1. Fe2Ga (space group Cmmm, No. 65), at the lattice parameters of Fe2Sn: PBEsol mean nearest-neighbour (NN) spacing 2.484 Å, mean distance d_avg of the 14 nearest atoms from the Ga site 2.793 Å
2. HfNbO4 (space group R-3m), on the lattice of HfTiO4: PBEsol mean nearest-neighbour (NN) spacing 2.109 Å, mean distance d_avg of the 8 nearest atoms from the Nb site 2.113 Å
3. CO8Si2Sn (space group C2, No. 5), -2.25% (001) biaxial strain, out-of-plane dimension fixed: PBE mean nearest-neighbour (NN) spacing 1.565 Å, shortest Si–neighbor distance in the first coordination shell 1.633 Å, longest Si bond length in the first coordination shell 1.656 Å
4. C4HfNb2Ta (space group C2/m, No. 12), -3% (001) biaxial strain, out-of-plane dimension fixed: PBEsol mean nearest-neighbour (NN) spacing 2.171 Å, shortest Nb–neighbor distance in the first coordination shell 2.162 Å, longest Nb bond length in the first coordination shell 2.241 Å
5. Pt4YZr (space group F-43m, No. 216), at the lattice parameters of ScZrPt4: PBEsol mean nearest-neighbour (NN) spacing 2.775 Å, mean distance d_avg of the 16 nearest atoms from the Y site 3.113 Å
6. GeO4Si (space group P-3m1, No. 164), at the lattice parameters of SnSiO4: PBE mean nearest-neighbour (NN) spacing 1.746 Å, mean distance d_avg of the 4 nearest atoms from the Ge site 1.808 Å
7. O6SnSr2Ti (space group I4/m, No. 87), +1% (001) biaxial strain, out-of-plane dimension fixed: PBEsol mean nearest-neighbour (NN) spacing 2.104 Å, shortest O–neighbor distance in the first coordination shell 1.956 Å, longest O bond length in the first coordination shell 2.069 Å
8. MgPt3N3F3 (space group Pm), -3% biaxial strain in the (001) plane, other dimensions held: PBE mean nearest-neighbour (NN) spacing 1.900 Å, shortest Pt–neighbor distance in the first coordination shell 1.812 Å, longest Pt bond length in the first coordination shell 2.081 Å
9. Pb3Si (space group R3m, No. 160), at the lattice parameters of Sn3Si: PBE mean nearest-neighbour (NN) spacing 2.683 Å, mean distance d_avg of the 4 nearest atoms from the Pb site 2.804 Å
10. N4Si3 (space group P31c, No. 159), at the lattice parameters of Ge3N4: r2SCAN mean nearest-neighbour (NN) spacing 1.822 Å, mean distance d_avg of the 4 nearest atoms from the Si site 1.833 Å
11. C2GeLu6Zn (space group P4/mmm, No. 123), at the lattice parameters of Lu6ZnSnC2: PBEsol mean nearest-neighbour (NN) spacing 2.530 Å, mean distance d_avg of the 12 nearest atoms from the Ge site 3.329 Å
12. WMoS4, sheet, +1% biaxial strain in its plane: PBE mean nearest-neighbour (NN) spacing 2.420 Å, thickness between the outermost atoms 3.112 Å, shortest Mo–neighbor distance in the first coordination shell 2.422 Å, longest Mo bond length in the first coordination shell 2.429 Å